Computed values

Task: estimate the PBE+D3(BJ) result for the indium aluminum arsenide In7AlAs8 (space group P-42m, tetragonal).
Answer: formation energy -0.23 eV/atom

Q: What does DFT (PBEsol) give for Au2CuSn3 intermetallic (space group P63/mcm, hexagonal)?
A: The formation energy is -0.15 eV/atom.

Task: estimate the r2SCAN+D3(BJ) result for Ga5NP3As (space group Imm2, orthorhombic).
Answer: formation energy -0.39 eV/atom

Task: estimate the DFT (PBE) result for WMoO6 (space group P4mm).
Answer: formation energy -2.04 eV/atom

Q: What does PBE+U give for the barium vanadium aluminum oxide Ba3V2AlO9 (space group Cm, monoclinic)?
A: The formation energy is -2.98 eV/atom.

Task: estimate the DFT (PBEsol) result for Na3Cr3GeO8 (space group P2/m).
Answer: formation energy -1.95 eV/atom

Task: estimate the DFT (PBE) result for Pt6ZnIn intermetallic (space group P4/mmm, tetragonal).
Answer: formation energy -0.33 eV/atom

Q: What does PBE+U give for the strontium yttrium iron oxide Sr4Y2Fe2O9 (space group Fmmm, orthorhombic)?
A: The formation energy is -2.89 eV/atom.

Task: estimate the optB88-vdW result for the sodium gold sulfide NaAu3S2 (space group C2/m, monoclinic) (remark: doubtful: it includes the strain energy of another functional's geometry).
Answer: formation energy -0.29 eV/atom

Q: What does r2SCAN meta-GGA give for the indium gallium aluminum phosphide In2GaAl2P5 (space group R3m, rhombohedral) (remark: doubtful: it includes the strain energy of another functional's geometry)?
A: The formation energy is -0.52 eV/atom.

Q: What does SCAN give for GaBP2 (space group P3m1, trigonal)?
A: The formation energy is -0.17 eV/atom.

Q: What does MACE-MPA-0 (machine-learned potential) give for Hf5C2N3 (space group R-3m, rhombohedral)?
A: The formation energy is -1.54 eV/atom.